When a (10$\bar{1}$1)-oriented Co$_{6}$Ti$_{7}$ surface (R$\bar{3}$m, no. 166) (film thickness 4.2 Å) is calculated with PBEsol+SOC, the net moment is 0.23 μB per atom.

We ran PBEsol on $\mathrm{Pt_{Ag}}$ in AgBC$_{4}$N$_{4}$ (P$\bar{4}$3m, no. 215) (1 of 4 replaced) and found that its substitution energy is 1.62 eV.

We ran PET-OMat-S (machine-learned potential) on CdHg$_{2}$Mg$_{5}$Te$_{8}$ (Pm, no. 6) and found that its shear modulus (Hill average) is 11.59 GPa, its Young's modulus (Hill average) is 31.27 GPa, its highest zone-centre vibration of the computed cell is 264.2 cm⁻¹, its energy of mixing from HgCd3Te4 and HgMg3Te4 in the R3m structure is 0.275 meV/atom, its Poisson's ratio (Hill average) is 0.349 and its longitudinal speed of sound in a polycrystal is 3.206 km/s.

When F$_{4}$H$_{5}$InNO (P$\bar{1}$, no. 2) is calculated with HSE06, the lattice constant a is 5.817 Å, the lattice constant b is 6.286 Å and the lattice constant c is 6.810 Å.

We ran HSE06 on GaO$_{3}$V (P6$_{3}$/mmc, no. 194) and found that its calculated band gap is 2.82 eV.

When Si substituting for S in stannite Cu2CdSnS4 (I-42m) (1 in 16) is calculated with r2SCAN+D3(BJ)-ATM, the calculated gap between filled and empty levels is 0.000 eV.

When $\mathrm{Cd_{Zn}}$ in Cu$_{9}$GeZn$_{2}$ (P4/mmm, no. 123) (1 of 8 replaced) is calculated with SG4, the density of states within about 0.4 eV of the Fermi level is 0.293 states/eV per atom.

We ran mBEEF on a (100)-oriented AgPRuSr surface (P4/nmm, no. 129) (film thickness 4.0 Å) and found that its density of states within about 0.2 eV of the Fermi level is 0.495 states/eV per atom.

We ran PBEsol+D3 on a 2D sheet of ILaTl and found that its ionization potential is 3.98 eV.

When CoCrCuS$_{4}$ (P222, no. 16) is calculated with PBEsol+DMFT, the calculated band gap is 0.00 eV.

When a (10$\bar{1}$0)-oriented Ga$_{2}$MnNi$_{3}$ surface (P$\bar{3}$m1, no. 164) (film thickness 10.5 Å) is calculated with LDA, the work function is 4.86 eV.

When $\mathrm{N_{O}}$ (next to 1 V) in CaO$_{5}$V$_{2}$ (Pmmn, no. 59) (1 of 20 replaced) is calculated with vdW-DF-cx (remark: not the ground state), the calculated gap between filled and empty levels is 0.114 eV.

We ran HSE06 on a (10$\bar{1}$0)-oriented N$_{3}$ScZr$_{2}$ surface (P$\bar{3}$m1, no. 164) (film thickness 8.3 Å) and found that its work function is 3.99 eV.

When neutral $\mathrm{Sn_{Si}}$ (next to 2 Ge and 2 Si) in ordered Si$_{0.5}$Ge$_{0.25}$Sn$_{0.25}$ (I2$_{1}$2$_{1}$2$_{1}$, no. 24) (32-atom cell, μ$_{i}$ = μ$_{i}$(pure element)) is calculated with HSE06 (remark: doubtful: it includes the strain energy of another functional's geometry), the defect formation energy is 0.16 eV.

When a neutral Pt vacancy (11-fold site) in Pt2Zn3Sn2 (P63/mmc) (42-atom cell) is calculated with r2SCAN, the mean outward shift of the defect site's first shell of neighbours is -0.076 Å and the largest shift of a host atom is 0.210 Å.

When neutral $\mathrm{Va_{Cd}}$ (next to 1 S and 3 Se) in ordered CdS$_{0.2}$Se$_{0.8}$ (I$\bar{4}$, no. 82) (30 atoms/cell) is calculated with PBE0 (remark: doubtful: the moment doesn't fit the electron count, so bands are partly filled on this k-mesh), the calculated widest gap near the Fermi level is 1.363 eV, the calculated gap between filled and empty levels is 0.000 eV, the net spin moment of the cell is 1.75 μB and the largest spin moment on one atom is 0.430 μB.

We ran HSE06 on the (110) surface of Ag2SiAs2 (I-42d) (12.0 Å film) and found that its surface energy is 0.45 J/m².

We ran PET-OMat-S (machine-learned potential) on Hf4Zr2TiN7 (R3m) and found that its shear modulus (Hill average) is 142.3 GPa, its Young's modulus (Hill average) is 357.5 GPa, its elastic constant C11 is 425.0 GPa, its elastic constant C12 is 146.4 GPa, its elastic constant C13 is 165.2 GPa and its elastic constant C33 is 395.2 GPa.

When vacancy-ordered double perovskite Rb2TiCl6 (Fm-3m) is calculated with r2SCAN, the bulk modulus is 16 GPa.

When A15 Cr$_{3}$Ge is calculated with vdW-DF-cx, the density of states within about 0.4 eV of the Fermi level is 0.768 states/eV per atom.

When a (11$\bar{2}$0)-oriented AsISr$_{2}$ surface (R$\bar{3}$m, no. 166) (film thickness 9.1 Å) is calculated with HSE06, the surface energy is 0.62 J/m².

When neutral $\mathrm{Va_{Sb}}$ (8-fold site) in Au$_{7}$Sb$_{3}$ (P$\bar{1}$, no. 2) (30 atoms/cell) is calculated with PBEsol, the mean outward shift of the defect site's first shell of neighbours is -0.106 Å and the largest shift of a host atom is 0.401 Å.

When Ag$_{6}$BiLa$_{6}$Sb$_{5}$ (Cmc2$_{1}$, no. 36) (distant pair) is calculated with r2SCAN, the shortest distance between the two Bi atoms is 8.960 Å.

We ran r2SCAN on IrO$_{4}$Ru (P2$_{1}$/c, no. 14) and found that its energy of formation is -1.02 eV per atom.

We ran PBEsol on neutral $\mathrm{Va_{Sn}}$ (5-fold site) in Ag$_{4}$Ba$_{2}$InSn$_{3}$ (P$\bar{4}$m2, no. 115) (30-atom cell, μ$_{i}$ = μ$_{i}$(pure element)) and found that its defect formation energy is 1.83 eV.

When Zn substituting for Ni in Ir7Ni (Fm-3m) (1 in 4) is calculated with HSE06, the density of states within about 0.4 eV of the Fermi level is 0.570 states/eV per atom, the spin polarisation near the Fermi level is -17.56 %, the net spin moment of the cell is 7.703 μB and the largest spin moment on one atom is 1.353 μB.

When ScHfRuCo (F-43m) is calculated with MACE-MPA-0 (machine-learned potential), the energy of formation is -0.57 eV per atom.

When $\mathrm{Ag_{Co}}$ in C15 Co$_{2}$Nb (Fd$\bar{3}$m, no. 227) (1 of 16 replaced) is calculated with r2SCAN, the substitution energy is 1.81 eV.

We ran LDA on Al$_{3}$Ni$_{6}$TlY$_{2}$ (C2/m, no. 12) and found that its density of states within about 0.4 eV of the Fermi level is 0.763 states/eV per atom.

When a 2D sheet of HfS$_{2}$Se$_{2}$Zr (Cm, no. 8) (1 monolayer) is calculated with rev-vdW-DF2 (remark: doubtful: it includes the strain energy of another functional's geometry), the energy of formation is -1.49 eV per atom.

When a (010)-oriented CdMg$_{2}$O$_{4}$Zn surface (Cm, no. 8) (film thickness 5.0 Å) is calculated with HSE06, the surface energy is 1.12 J/m².

We ran vdW-DF2 on ordered Ta$_{0.5}$Nb$_{0.5}$Co (P2$_{1}$/m, no. 11) (remark: doubtful: it includes the strain energy of another functional's geometry) and found that its energy of formation is -0.12 eV per atom.